* Ba2Mn(AsO4)2 in P21/c: r2SCAN+U Pugh's ratio B/G 2.50, compressional wave velocity 4.42 km/s, transverse sound velocity 2.26 km/s, average speed of sound 2.53 km/s, T_Debye 298 K, minimum phonon thermal conductivity 0.78 W m⁻¹ K⁻¹
* Mg2PtSn2 in C2/m: DFT-r2SCAN reflectivity for light of wavelength 450 nm 54 %, reflectivity for light of wavelength 550 nm 52 %, reflectivity for light of wavelength 633 nm 52 %, reflectivity for light of wavelength 650 nm 53 %
* LaWO₄F in #12: DFT-HSE06 calculated min. direct gap 6.07 eV, calculated SOC-corrected band gap 5.97 eV, calculated direct band gap with SOC 6.05 eV
* Ti₃Zn₂ in #139: DFT-r2SCAN elastic tensor component C11 175 GPa, elastic tensor component C12 48.9 GPa, elastic tensor component C13 118 GPa, elastic tensor component C33 131 GPa, elastic tensor component C44 108 GPa, elastic tensor component C66 39.6 GPa
* BaGeO₃ in #15: DFT-r2SCAN volume per atom 16.5 Å³ per atom
* Sr₂MnRuO₆ in #87: r2SCAN+U d(log moment)/d(log volume) 0.40, inverse volume compressibility 150 GPa
* cubic Laves phase HfCo₂: DFT-r2SCAN real part of the relative permittivity at 633 nm -1.7, dielectric loss factor ε″ at 633 nm wavelength 37
* Ti3Mo2Al in P4/mmm: DFT-r2SCAN bulk modulus B_0 151 GPa